| formula | symmetry | functional | resistivity–mean free path product along the worst axis [×10⁻¹⁶ Ω m²] |
|---|---|---|---|
| Sn3Se4 | R-3m | r2SCAN+rVV10 | 69.7 |